First-principles data

PBE+D3 gives wurtzite GaN (remark: of the electrons alone, at long wavelengths) a refraction index of 2.43 and a n_max − n_min of 0.0378. As measured, it has a refractive index of 2.33 (wurtzite, visible range).